{"compound": "AgLi₂Sb", "space_group": "Cmcm", "system": "(100) surface plane, 8.1 Å thick film", "method": "PBE+D3(BJ)", "ionization potential [eV]": 3.4}
{"compound": "zinc-blende cuprous chloride", "system": "(110) surface plane, 5.6 Å thick film", "method": "PBEsol", "ionization potential [eV]": 5.3}
{"compound": "BiSb3Se6", "system": "neutral Bi-on-Sb antisite (site 1 of 3) in a sheet, 20-atom cell", "method": "PBE", "ionization potential [eV]": 5.5}
{"compound": "HgP₄", "space_group": "P2₁/c", "system": "(010) surface plane, 15.6 Å thick film", "method": "PBEsol", "ionization potential [eV]": 4.9}
{"compound": "InGaSb2", "system": "(11-20) film, about 9 Å thick, with As for the outermost Sb", "method": "revTPSS", "ionization potential [eV]": 4.9}
{"compound": "Sb2SeTe2", "space_group": "R3m", "system": "sheet, 3 layers", "method": "r²SCAN+D4", "remark": "doubtful", "ionization potential [eV]": 5.2}
{"compound": "Mo₂WS₃Se₃", "space_group": "Cm", "system": "two-dimensional structure, 1L nanosheet", "method": "PBEsol", "remark": "doubtful", "ionization potential [eV]": 5.4}
{"compound": "GaAlSbBi", "space_group": "R3m", "system": "(11-20) surface, 9.0 Å film", "method": "HSE06+D3(BJ)", "ionization potential [eV]": 4.7}
{"compound": "InGaS2", "space_group": "P-3m1", "system": "sheet, 1 layer", "method": "HSEsol", "remark": "doubtful", "ionization potential [eV]": 6.9}
{"compound": "SnGeSi", "space_group": "C2/m", "system": "(110) surface plane, slab thickness 7.9 Å, H-passivated", "method": "PBE", "ionization potential [eV]": 5.0}
{"compound": "CdZnSSe", "space_group": "R3m", "system": "(11-20) surface, 4.1 Å film", "method": "PBE", "ionization potential [eV]": 6.0}
{"compound": "B1 aluminium nitride", "system": "(001) surface plane, 6.1 Å thick film", "method": "r2SCAN", "ionization potential [eV]": 5.0, "experimental value": "AlN (P63mc): ionisation energy = 9.5 eV (air-exposed epitaxial film, unchanged after sputter and anneal, synchrotron ARUPS)"}
{"compound": "rutile germanium oxide", "system": "(101) surface plane, 7.2 Å thick film", "method": "PBEsol", "ionization potential [eV]": 7.5}
{"compound": "Al₂PAs", "space_group": "Pmn2₁", "system": "(100) surface plane, 7.9 Å thick film", "method": "WC", "ionization potential [eV]": 5.5}
{"compound": "GaInSe₂", "space_group": "R3m", "system": "two-dimensional structure, 1L nanosheet", "method": "r²SCAN+D3(BJ)", "remark": "doubtful", "ionization potential [eV]": 6.4}
{"compound": "Pt₃SSe₅", "system": "P-for-S substitution (P_S) in a sheet, 1 of 4 replaced", "method": "PBEsol", "remark": "doubtful", "ionization potential [eV]": 5.4}
{"compound": "ZnHgSe₂", "space_group": "P3m1", "system": "(112̄0) surface plane, 6.2 Å thick film", "method": "PBEsol", "ionization potential [eV]": 5.7}
{"compound": "Zn₃Hg₂S₅", "space_group": "R3m", "system": "(112̄0) surface plane, 5.9 Å thick film", "method": "PBEsol", "ionization potential [eV]": 6.0}
{"compound": "ScYN₂", "space_group": "P4/mmm", "system": "(110) surface plane, 7.1 Å thick film", "method": "WC", "ionization potential [eV]": 3.0}
{"compound": "stishovite (silicon dioxide)", "system": "(100) surface plane, 4.2 Å thick film", "method": "HSE06@PBE", "ionization potential [eV]": 10.3, "experimental value": "SiO2 (amorphous): ionisation energy = 9.4 eV"}
{"compound": "SnO2", "space_group": "P3221", "system": "(0001) surface, 8.3 Å film", "method": "HSE06", "ionization potential [eV]": 8.6, "experimental value": "SnO2 (P42/mnm): ionisation energy = 7.9 eV (valence band maximum relative to vacuum)"}
{"compound": "Sb₂Se₂Te", "space_group": "R3̄m", "system": "two-dimensional structure, N = 3 layers", "method": "PBE+D4", "ionization potential [eV]": 5.0}
{"compound": "Ga₃PAsSb", "space_group": "P3m1", "system": "(112̄0) surface plane, 4.1 Å thick film", "method": "PBEsol+D3", "ionization potential [eV]": 5.1}
{"compound": "magnesium germanium nitride", "space_group": "R3m", "system": "(112̄0) surface plane, 4.8 Å thick film", "method": "PBE", "ionization potential [eV]": 5.1}
{"compound": "ZnCdO₂", "space_group": "P3m1", "system": "(112̄0) surface plane, 6.8 Å thick film", "method": "LDA", "ionization potential [eV]": 6.0}
{"compound": "SnAg₂BaSe₄", "space_group": "I222", "system": "(001) surface plane, 12.9 Å thick film", "method": "PBEsol", "ionization potential [eV]": 4.9}
{"compound": "GaIn₂As₂Sb", "space_group": "Imm2", "system": "(100) surface plane, 8.8 Å thick film", "method": "PBEsol", "ionization potential [eV]": 4.9}
{"compound": "Ga₂InSb₃Te₉", "system": "two-dimensional structure", "method": "RPBE", "remark": "doubtful", "ionization potential [eV]": 4.5}
{"compound": "AlS", "system": "sheet", "method": "r²SCAN+D3(BJ)", "ionization potential [eV]": 6.3}
{"compound": "GaInPAs", "space_group": "P3m1", "system": "(112̄0) surface plane, 6.1 Å thick film", "method": "HSEsol", "ionization potential [eV]": 5.9}
{"compound": "Nb₂S₅", "space_group": "C2", "system": "(100) surface plane, 7.8 Å thick film", "method": "HSE06+D3(BJ)", "ionization potential [eV]": 7.0}
{"compound": "FeCl3", "space_group": "P312", "system": "sheet, 1 layer", "method": "rev-vdW-DF2", "ionization potential [eV]": 7.2}